First-principles data

crystal & symmetry & theory & result \\
\hline
LiCo5 & Cmmm & r²SCAN & crystallographic density D_x 7.69 g/cm^3; decomposition energy ΔE_d (compound minus competing phases) 72 meV/atom; cohesive energy 4.14 eV atom⁻¹; total DOS at the Fermi energy 0.75 per eV per atom \\
Pb2Zn3F12 & R-3 & r²SCAN+rVV10 & crystallographic density D_x 5.73 g/cm^3; cohesive energy 3.68 eV atom⁻¹ \\